Calculated properties

Within r2SCAN+D3(BJ), P2S3 (space group Pmn21) is found to have a computed band gap of 2.50 eV.
Within GGA-PBEsol, the Ga_Sn defect in SnPt6Zr (space group P4/mmm) (1 of 4 replaced) is found to have a density of states within about 0.4 eV of the Fermi level of 0.356 states/eV per atom.
Within r2SCAN+D3(BJ), the Al_C× defect in AlTi8C4 (space group C2/m) (26 atoms per supercell) is found to have a density of states within about 0.4 eV of the Fermi level of 0.641 states/eV per atom.
The Cl_Se defect (site 2 of 8) in ordered PtSe1.6Te0.4 (space group P3m1) (1 of 32 replaced) was studied in r2SCAN+D3(BJ), where its density of states within about 0.4 eV of the Fermi level equals 0.313 states/eV per atom.
The (11-20) facet of Sn6Cu3AuCo2 (space group P312) (7.0 Å thick film) was studied in HSE06, where its density of states within about 0.2 eV of the Fermi level equals 0.279 states/eV per atom.
Within r²SCAN, the H_i× defect in MgBaAsH (space group P4/nmm) (32-atom cell, chemical potentials of the pure elements) is found to have a formation energy of 1.35 eV.
The (010) facet of ordered GeS0.4Se0.2Te0.4 (space group Cm) (5.9 Å thick film) was studied in GGA-PBEsol, where its electron affinity equals 4.57 eV.
Within r2SCAN+rVV10, the Si_Sb defect in Sn2Sb2Se5 (space group P-3m1) (1 of 8 replaced) is found to have a lattice constant a of 4.082 Å, a lattice constant c of 16.53 Å, a mean distance from the doped site to its 6 nearest neighbours of 2.781 Å and a change in volume per atom of -1.991 %.
A neutral Sn-on-Ni antisite in NiSn2 (space group Fm-3m) (24-atom cell) was studied in r²SCAN (remark: doubtful), where its density of states within about 0.4 eV of the Fermi level equals 0.447 states/eV per atom.
Al2ZnSiN4 (space group I-42m) was studied in HSE06, where its lattice constant a equals 6.236 Å, its lattice constant b equals 6.236 Å, its lattice constant c equals 8.484 Å, its density equals 4.095 g/cm³, its mean distance to the nearest neighbour equals 1.819 Å and its mean distance from Al to its 4 nearest neighbours equals 1.889 Å.
Within HSE06, the Nb_In defect in indium disilicate (In2Si2O7) (space group C2/m) (1 of 6 replaced) is found to have a computed widest gap near the Fermi level of 3.707 eV, a computed gap between filled and empty levels of 0.808 eV, a net spin moment of the cell of 2 μB and a largest spin moment on one atom of 1.507 μB.
Within r²SCAN, the N_O defect (next to 6 Sr) in ordered Sr0.75Ca0.25O (space group Pm-3m) (1 of 16 replaced) is found to have a substitution energy of 5.99 eV.
The (100) surface of MoIr2Co (space group I4/mmm) (3.8 Å film) was studied in r2SCAN+rVV10, where its work function equals 5.17 eV.
Within EV93, the (100) facet of ordered InP0.6As0.4 (space group C2) (14.1 Å thick film) is found to have an ionization energy of 4.12 eV.
Within rVV10, Al3AsSb2 (space group P63mc) is found to have a computed widest gap near the Fermi level of 0.235 eV and a computed gap between filled and empty levels of 0.235 eV.
The (100) surface of Hf4ZrC2N3 (space group C2/m) (9.3 Å film) was studied in GGA-PBEsol, where its computed band gap equals 0.00 eV.